Simulation summary

We ran DFT-r2SCAN on Hf2Ni12P7 (P-6) and found that its absorption of a small sphere in water (400 to 700 nm) is 16 μm²/μm³ and its absorption of a small sphere in water (700 to 1350 nm) is 5.9 μm²/μm³.

When Au6GaSn (R-3) is calculated with DFT-r2SCAN, the absorption of a small sphere in water (400 to 700 nm) is 15 μm²/μm³ and the absorption of a small sphere in water (700 to 1350 nm) is 3.4 μm²/μm³.

When LaRu2Al2B (P4/mmm) is calculated with DFT-r2SCAN, the absorption of a small sphere in water (400 to 700 nm) is 15 μm²/μm³ and the absorption of a small sphere in water (700 to 1350 nm) is 8.1 μm²/μm³.

We ran DFT-r2SCAN on TaNbVRu (F-43m) and found that its absorption of a small sphere in water (400 to 700 nm) is 9.6 μm²/μm³ and its absorption of a small sphere in water (700 to 1350 nm) is 3.3 μm²/μm³.

When Rh4Pd2In2C (P4/mmm) is calculated with DFT-r2SCAN, the absorption of a small sphere in water (400 to 700 nm) is 18 μm²/μm³ and the absorption of a small sphere in water (700 to 1350 nm) is 3.6 μm²/μm³.

When Ca2Mg3Au2 (C2/m) is calculated with DFT-r2SCAN, the absorption of a small sphere in water (400 to 700 nm) is 25 μm²/μm³ and the absorption of a small sphere in water (700 to 1350 nm) is 3.8 μm²/μm³.

When Zr9W4B (P6_3/mmc) is calculated with DFT-r2SCAN, the absorption of a small sphere in water (400 to 700 nm) is 12 μm²/μm³ and the absorption of a small sphere in water (700 to 1350 nm) is 3.9 μm²/μm³.

When Sc2NbAlB8 (P6/mmm) is calculated with DFT-r2SCAN, the absorption of a small sphere in water (400 to 700 nm) is 16 μm²/μm³ and the absorption of a small sphere in water (700 to 1350 nm) is 4.9 μm²/μm³.

When Ta2Be17 (R-3m) is calculated with DFT-r2SCAN, the absorption of a small sphere in water (400 to 700 nm) is 15 μm²/μm³ and the absorption of a small sphere in water (700 to 1350 nm) is 5.6 μm²/μm³.

We ran DFT-r2SCAN on BaCa2IrO5 (Immm) and found that its absorption of a small sphere in water (400 to 700 nm) is 3.2 μm²/μm³ and its absorption of a small sphere in water (700 to 1350 nm) is 17 μm²/μm³.

When BaGaSn (P6_3/mmc) is calculated with DFT-r2SCAN, the absorption of a small sphere in water (400 to 700 nm) is 12 μm²/μm³ and the absorption of a small sphere in water (700 to 1350 nm) is 7.7 μm²/μm³.

We ran DFT-r2SCAN on Y3Mg3AgAl2 (P-62m) and found that its absorption of a small sphere in water (400 to 700 nm) is 21 μm²/μm³ and its absorption of a small sphere in water (700 to 1350 nm) is 5.3 μm²/μm³.

When La2MgAg3Al4 (P-4m2) is calculated with DFT-r2SCAN, the absorption of a small sphere in water (400 to 700 nm) is 21 μm²/μm³ and the absorption of a small sphere in water (700 to 1350 nm) is 7.4 μm²/μm³.

We ran DFT-r2SCAN on Sc4Ni3Pt (R-3m) and found that its absorption of a small sphere in water (400 to 700 nm) is 22 μm²/μm³ and its absorption of a small sphere in water (700 to 1350 nm) is 8.6 μm²/μm³.

We ran DFT-r2SCAN on Sc4PdZnGa2 (R-3m) and found that its absorption of a small sphere in water (400 to 700 nm) is 16 μm²/μm³ and its absorption of a small sphere in water (700 to 1350 nm) is 7.1 μm²/μm³.

We ran DFT-r2SCAN on Y2Cu3ZnGa4 (P-4m2) and found that its absorption of a small sphere in water (400 to 700 nm) is 22 μm²/μm³ and its absorption of a small sphere in water (700 to 1350 nm) is 5.1 μm²/μm³.